Simulation summary

According to r2SCAN on HSE06 geometries, an Al interstitial defect in c-silicon (charge +2, spin 1/2, about Td symmetry, nucleus: Si with 4 Si at 2.35 to 2.36 Å, 9.73 Å from the atom with the most spin, mean of 12 alike) has a net spin on the atom (in its Voronoi cell) of 0.004 electrons.